{"compound": "(11-20) Co3Ni2Ag surface", "space_group": "P-6m2", "system": "5.1 Å film", "method": "PBEsol", "E_surf [J m-2]": 2.20}
{"compound": "(010) BaAu2SnS4 surface", "space_group": "I222", "system": "3.8 Å film", "method": "SevenNet-l3i5 (machine-learned potential)", "E_surf [J m-2]": 0.10}